Crystal	Symmetry	Functional	Result
Ta$_2$Nb$_2$AsBi$_3$	No. 25	HSE	volume 21.2 Å³/atom
Rb$_2$TeO$_4$	No. 139	PET-OMat-S (machine-learned potential)	elastic constant C44 12.98 GPa; Poisson's ratio (Hill average) 0.238; longitudinal speed of sound in a polycrystal 4.153 km/s; transverse speed of sound in a polycrystal 2.434 km/s; elastic Debye temperature 312.5 K